{"formula": "rhombohedral NaDySSe", "sg": "R3m", "xc": "SevenNet-0 (machine-learned potential)", "elastic modulus C44 [GPa]": 17.04, "Poisson's ratio (Voigt–Reuss–Hill average)": 0.269, "longitudinal sound velocity vl (polycrystalline) [km s⁻¹]": 3.752, "transverse elastic wave velocity in the polycrystal [km s⁻¹]": 2.108, "θD from elastic constants [K]": 240.5}